Simulation summary

a-InGaZnO4 (low density, 4.75 g/cc), O atom (neighbours Ga at 1.84 Å (which has 4 O), In at 2.12 Å (5 O), In at 2.12 Å (5 O)), defect-free, melt-quenched sample 5 / r²SCAN (remark: not checked against measurements; a learned potential made the glass) / initial-state O 1s binding-energy shift (relative to its element's mean in the defect-free film) -0.02 eV